DFT results

| formula | symmetry | case | theory | result |
|---|---|---|---|---|
| MgHfZrO₅ | Amm2 | - | DFT (PBEsol) | ΔHf -3.38 eV per atom |
| aluminium tantalate (AlTaO₄) | Cmmm | Hf-on-Ta substitution, 1/4 substitution | vdW-DF-cx | computed widest DOS gap near the Fermi level EF 2.147 eV; computed energy separation between the highest filled and lowest empty states 0.000 eV |